First-principles data

Compound  System  Method  Remark  Result
CH3NH2* dissociation to CH3NH* + H* at the (111) surface of platinum  -  r2SCAN+rVV10//rev-vdW-DF2  the same calculation in rev-vdW-DF2 missed its lab check  intrinsic activation energy of the surface step, from the adsorbed reactant 1.37 eV; transition-state energy referenced to the vapour-phase reactant -0.28 eV
initially unpassivated ZrN(100) with iodine adsorbed to an areal density of 7.2 atoms/nm²  reaction 1/2 I2(g) → I(surface), 0.84 nm² cell  r2SCAN+rVV10  not checked against measurements  ΔE_r averaged over coverage from 0 to this value -2.09 eV; mean energy change of the reaction on going from 4.8 nm⁻² to this coverage -1.26 eV